Ti2VMo2, (0001) film, ~14 Å thick, indexed on the ordered crystal's axes by r²SCAN -> density of states N(E) averaged over approximately E_F ± 0.2 eV 1.177 states/eV per atom
Ba2ScTiO6 [Fm-3m] by MACE-MPA-0 (machine-learned potential) -> polycrystalline longitudinal sound velocity 6.425 km/s, transverse wave speed c_T in a polycrystalline solid 3.483 km/s, θ_D^el 480.8 K